Calculated properties

Task: estimate the PBEsol result for Ti<sub>3</sub>V<sub>2</sub>C<sub>5</sub> in C2/m, #12.
Answer: N(E) within ~0.4 eV of E<sub>F</sub> 0.345 states/eV per atom

Q: What does r²SCAN give for Ti<sub>2</sub>Al<sub>3</sub> in Fmmm, #69?
A: The theoretical bandgap energy is 0.00 eV.